Calculated properties

When aqueous [Cd(C6H5N3)(H2O)5]²⁺ (octahedral, singlet, ligand bound by 1 ring N, protonated at ring N; ligand, in any protonation state: benzotriazole) is calculated with B3LYP-D4/C-PCM with 12 explicit outer waters, the mean bond length from Cd to the ligand's ring N is 2.292 Å, the mean bond length from Cd to water is 2.367 Å, the number of hydrogen bonds donated to the outer waters is 11 and the number of hydrogen bonds accepted from the outer waters is 3.